Calculated properties

Within DFT-r2SCAN, Sb substituting for Se (site 1 of 3) in Pb6S2Se3Te [P3m1] (1 in 12) is found to have a lattice constant a of 4.360 Å, a lattice constant c of 21.39 Å, a mean distance from the doped site to its 6 nearest neighbours of 3.095 Å and a change in volume per atom of 0.001 %.
trigonal Cd2SeTe5Zn4 [P3m1] was studied in DFT-HSE06, where its computed widest gap near the Fermi level equals 1.216 eV and its computed gap between filled and empty levels equals 1.216 eV.
Within DFT-PBEsol, triclinic MoNb3Ta [P-1] is found to have a density of states within about 0.4 eV of the Fermi level of 1.095 states/eV per atom.
A substitutional cobalt impurity at the iron site in tetragonal Al3FeSi2 [I4cm] (1 in every 4 substituted) was studied in DFT-PBEsol (remark: doubtful), where its substitution energy equals 0.1 eV.
Within r2SCAN+rVV10, the (110) surface of RuNi4Al5 [P4/mmm] (6.2 Å film) is found to have a density of states within about 0.2 eV of the Fermi level of 0.495 states/eV per atom.
Within DFT-HSE06, a substitutional phosphorus impurity at the oxygen site (site 2 of 3) in orthorhombic BaO3Sn2 [Pca21] (1 in every 12 substituted) (remark: doubtful: it includes the strain energy of another functional's geometry) is found to have a substitution energy of 4.2 eV.
Within DFT-r2SCAN, the (10-11) surface plane of rhombohedral Ag2Ca4Ga [R-3m] (4.4 Å slab) is found to have a density of states within about 0.2 eV of the Fermi level of 0.801 states/eV per atom.
hexagonal Al3CoSc2 [P63/mmc] was studied in DFT (LDA), where its density of states within about 0.4 eV of the Fermi level equals 0.785 states/eV per atom.
Within sX-LDA, a (100) slab of Ba2HIO (thickness ≈ 12 Å, indices referred to the ordered cell) is found to have an ionization potential of 5.1 eV.
A substitutional titanium impurity at the yttrium site in orthorhombic Ni3YZn2 [Cmmm] (1 in every 6 substituted) was studied in HSE12s, where its density of states within about 0.4 eV of the Fermi level equals 0.451 states/eV per atom.
Bi substituting for Te (6-fold site) in La2Te3MoO12 [Pnma] (1 in 12) was studied in DFT-PBEsol, where its computed widest gap near the Fermi level equals 3.059 eV and its computed gap between filled and empty levels equals 0.335 eV.
Within DFT-PBEsol, the (110) surface plane of cubic GeNiRh2 [Fm-3m] (8.3 Å slab) is found to have a work function of 4.9 eV.
Within DFT-HSE06, GaAl7P7As [Cm] is found to have a computed widest gap near the Fermi level of 2.166 eV and a computed gap between filled and empty levels of 2.166 eV.
The (110) surface plane of tetragonal Al3Ni4Zn [P4/mmm] (6.1 Å slab) was studied in SG4, where its computed band gap equals 0.0 eV.
A substitutional iron impurity at the tin site in rock-salt SeSn [Fm-3m] (1 in every 16 substituted) was studied in DFT-r2SCAN (remark: doubtful: the cells may differ in a second way, such as a distortion that only some of them made, so their differences needn't come from the stated change), where its substitution energy equals 1.0 eV.
Within DFT-PBEsol, the (101) surface plane of tetragonal Ni8Pt [I4/mmm] (12.8 Å slab) is found to have a computed band gap of 0.0 eV.